Within ωB97M-V//ωB97X-D3(BJ), the gas-phase dissociative ionization e⁻ + GaH2(OEt) → GaH2 + OEt⁺ (rearranged) + 2 e⁻ (remark: not checked against measurements) is found to have a thermochemical threshold Eth(0 K) of 10.21 eV. dissociative electron attachment to gas-phase SiHFI2 yielding H⁻ and SiFI2 was studied in PBE0-D3(BJ)//ωB97X-D3(BJ) (remark: not checked against measurements), where its thermochemical threshold Eth(0 K) equals 2.93 eV. the gas-phase dissociative ionization e⁻ + InHMeCl → InMeCl⁺ + H + 2 e⁻ was studied in r2SCAN-D4//ωB97X-D3(BJ) (remark: not checked against measurements), where its thermochemical threshold Eth(0 K) equals 9.80 eV. the gas-phase dissociative electron attachment e⁻ + ReO3Me → ReO3⁻ + CH3 was studied in ωB97M-V//ωB97X-D3(BJ) (remark: not checked against measurements), where its thermochemical threshold Eth(0 K) equals -0.17 eV. Within PBE0-D3(BJ)//ωB97X-D3(BJ), the gas-phase dissociative ionization e⁻ + CrO2H(OiPr) → CrO2(OiPr) + H⁺ + 2 e⁻ (remark: not checked against measurements; the double hybrid and the other functionals disagree) is found to have a thermochemical threshold Eth(0 K) of 15.75 eV. the gas-phase ion-pair formation e⁻ + Ni(C2H4)(CO) → Ni(CO)⁻ + C2H4⁺ + e⁻ was studied in PBE0-D3(BJ)//ωB97X-D3(BJ) (remark: not checked against measurements), where its thermochemical threshold Eth(0 K) equals 11.32 eV. the gas-phase dissociative electron attachment e⁻ + InCl2(SMe) → InCl(SMe)⁻ + Cl was studied in CCSD(T)//ωB97X-D3(BJ) (remark: not checked against measurements), where its thermochemical threshold Eth(0 K) equals 0.89 eV. the gas-phase dissociative electron attachment e⁻ + SeO2F2 → SeO2F⁻ + F was studied in r2SCAN-D4//ωB97X-D3(BJ) (remark: not checked against measurements), where its thermochemical threshold Eth(0 K) equals -0.87 eV. the gas-phase dissociative ionization e⁻ + PdCl2(PMe3) → PdCl(PMe3)⁺ + Cl + 2 e⁻ was studied in ωB97M-V//ωB97X-D3(BJ) (remark: not checked against measurements), where its thermochemical threshold Eth(0 K) equals 10.43 eV. Within CCSD(T)//ωB97X-D3(BJ), the gas-phase dissociative ionization e⁻ + YCl2(SMe) → YCl2 + SMe⁺ + 2 e⁻ (remark: not checked against measurements) is found to have a thermochemical threshold Eth(0 K) of 12.99 eV. the gas-phase dissociative electron attachment e⁻ + TaF5(PMe3) → TaF4(PMe3)⁻ (as loosely held pieces) + F was studied in B2GP-PLYP-D3(BJ)//ωB97X-D3(BJ) (remark: not checked against measurements), where its thermochemical threshold Eth(0 K) equals 5.20 eV. Within PBE0-D3(BJ)//ωB97X-D3(BJ), the gas-phase ion-pair formation e⁻ + tBu-amd → (CH3)2CNC(CH3)NC(CH3)3⁺ + CH3⁻ + e⁻ (parent molecule: the neutral radical of the N,N'-di-tert-butylacetamidinato ligand) (remark: not checked against measurements) is found to have a thermochemical threshold Eth(0 K) of 8.30 eV. Within PBE0-D3(BJ)//ωB97X-D3(BJ), the gas-phase ion-pair formation e⁻ + Si(OH)2(OEt) → Si(OH)(OEt)⁺ + OH⁻ + e⁻ (remark: not checked against measurements) is found to have a thermochemical threshold Eth(0 K) of 10.34 eV. the gas-phase dissociative electron attachment e⁻ + ZrMeCl2 → ZrCl2⁻ + CH3 was studied in r2SCAN-D4//ωB97X-D3(BJ) (remark: not checked against measurements), where its thermochemical threshold Eth(0 K) equals 1.65 eV. the reaction CrO2H2(g) + e⁻ → CrO2H⁺(g, rearranged) + H⁻(g) + e⁻ was studied in ωB97M-V//ωB97X-D3(BJ) (remark: not checked against measurements; unsure, as CCSD(T) disagrees; the double hybrid and the other functionals disagree), where its thermochemical threshold Eth(0 K) equals 8.39 eV. Within PBE0-D3(BJ)//ωB97X-D3(BJ), the gas-phase dissociative ionization e⁻ + SiF4(py) → SiF3(py) + F⁺ + 2 e⁻ (py: pyridine) (remark: not checked against measurements) is found to have a thermochemical threshold Eth(0 K) of 22.88 eV.